Calculated properties

Compound	System	Functional	Remark	Result
Cu(dmap)2 adsorbed on Al/Cu-terminated η2-CuAl(001) (axes b < c < a)	dmap: 1-dimethylamino-2-propoxide	detailed balance with unit sticking on r2SCAN+rVV10//rev-vdW-DF2	the same calculation in rev-vdW-DF2 missed its lab check on binding energies	lg(k$_{des}$/s⁻¹) at T = 200 °C -35.0; lg(k$_{des}$/s⁻¹) at T = 300 °C -25.5; lg(k$_{des}$/s⁻¹) at T = 400 °C -18.9
Al(CH$_3$)Cl$_2$ adsorbed on the Rh(100) surface	-	detailed balance with unit sticking on RPBE//rev-vdW-DF2	the same calculation in rev-vdW-DF2 missed its lab check on binding energies; some starts fell apart, so it may be short-lived	lg(k$_{des}$/s⁻¹) at T = 200 °C 6.3; lg(k$_{des}$/s⁻¹) at T = 300 °C 8.1; lg(k$_{des}$/s⁻¹) at T = 400 °C 9.4
AlI$_3$ on Al-terminated Ni$_2$Al$_3$(10-11)	-	detailed balance with unit sticking on rev-vdW-DF2	this method missed its lab check on binding energies; some starts fell apart, so it may be short-lived	lg(k$_{des}$/s⁻¹) at T = 200 °C -13.2; lg(k$_{des}$/s⁻¹) at T = 300 °C -8.0; lg(k$_{des}$/s⁻¹) at T = 400 °C -4.3
Si-terminated hexagonal MoSi$_2$(10-11) with adsorbed Mo(PF$_3$)$_6$	-	detailed balance with unit sticking on r2SCAN+rVV10//rev-vdW-DF2	the same calculation in rev-vdW-DF2 missed its lab check on binding energies	lg(k$_{des}$/s⁻¹) at T = 200 °C 11.9; lg(k$_{des}$/s⁻¹) at T = 300 °C 12.8; lg(k$_{des}$/s⁻¹) at T = 400 °C 13.5
AlH(CH$_3$)I on θ-CuAl$_2$(101), Al/Cu termination	-	detailed balance with unit sticking on optB88-vdW//rev-vdW-DF2	the same calculation in rev-vdW-DF2 missed its lab check on binding energies	lg(k$_{des}$/s⁻¹) at T = 200 °C 1.0; lg(k$_{des}$/s⁻¹) at T = 300 °C 3.8; lg(k$_{des}$/s⁻¹) at T = 400 °C 5.8
Al(CH3CH(CH2)CH3)2(Me-amd) adsorbed on Al/Ir-terminated IrAl(110)	Me-amd: N,N'-dimethylacetamidinate	detailed balance with unit sticking on optB88-vdW//rev-vdW-DF2	the same calculation in rev-vdW-DF2 missed its lab check on binding energies	lg(k$_{des}$/s⁻¹) at T = 300 °C 0.8
adsorbed AlHF$_2$ on Al/Ru-terminated RuAl(110)	-	detailed balance with unit sticking on optB88-vdW//rev-vdW-DF2	the same calculation in rev-vdW-DF2 missed its lab check on binding energies	lg(k$_{des}$/s⁻¹) at T = 200 °C -10.6; lg(k$_{des}$/s⁻¹) at T = 300 °C -5.8; lg(k$_{des}$/s⁻¹) at T = 400 °C -2.5
SiCl$_3$N(C(CH$_3$)(NCH$_3$))(CH$_3$) adsorbed on Ni/Si-terminated NiSi(010) (axes b < a < c)	-	detailed balance with unit sticking on r2SCAN+rVV10//rev-vdW-DF2	the same calculation in rev-vdW-DF2 missed its lab check on binding energies; a lower, chelated state may have been missed	lg(k$_{des}$/s⁻¹) at T = 200 °C -0.7; lg(k$_{des}$/s⁻¹) at T = 300 °C 3.0; lg(k$_{des}$/s⁻¹) at T = 400 °C 5.5
Al(CH3CH(CH2)CH3)2(CH3O) adsorbed on Al-terminated D023-ZrAl3(110)	-	detailed balance with unit sticking on optB88-vdW//rev-vdW-DF2	the same calculation in rev-vdW-DF2 missed its lab check on binding energies; some starts fell apart, so it may be short-lived	lg(k$_{des}$/s⁻¹) at T = 200 °C -3.8; lg(k$_{des}$/s⁻¹) at T = 300 °C 0.2; lg(k$_{des}$/s⁻¹) at T = 400 °C 3.1
adsorbed HI on Si/Ti-terminated Ti$_5$Si$_3$(0001)	-	detailed balance with unit sticking on optB88-vdW//rev-vdW-DF2	the same calculation in rev-vdW-DF2 missed its lab check on binding energies; the program warned about an electronic state; some starts fell apart, so it may be short-lived	lg(k$_{des}$/s⁻¹) at T = 200 °C 6.5; lg(k$_{des}$/s⁻¹) at T = 300 °C 8.0; lg(k$_{des}$/s⁻¹) at T = 400 °C 9.0
Al(N(CH3)2)2(EtCp) adsorbed on Al-terminated NiAl(100)	-	detailed balance with unit sticking on rev-vdW-DF2	this method missed its lab check on binding energies; an adsorbate's ring lies on the surface, and has nearly left its metal; some starts fell apart, so it may be short-lived	lg(k$_{des}$/s⁻¹) at T = 200 °C -22.4; lg(k$_{des}$/s⁻¹) at T = 300 °C -14.5; lg(k$_{des}$/s⁻¹) at T = 400 °C -8.9
SiI$_3$N(C(CH$_3$)(NCH$_3$))(CH$_3$)* on CoSi$_2$(110) (Co/Si termination)	-	detailed balance with unit sticking on optB88-vdW//rev-vdW-DF2	the same calculation in rev-vdW-DF2 missed its lab check on binding energies; a lower, chelated state may have been missed; some starts fell apart, so it may be short-lived	lg(k$_{des}$/s⁻¹) at T = 200 °C 9.6; lg(k$_{des}$/s⁻¹) at T = 300 °C 11.6; lg(k$_{des}$/s⁻¹) at T = 400 °C 13.0